Simulation summary

At the r2SCAN level, RbCu2TaS4 (Pma2) shows a calculated Kane energy E_P of the lowest direct interband transition of 0.00 eV.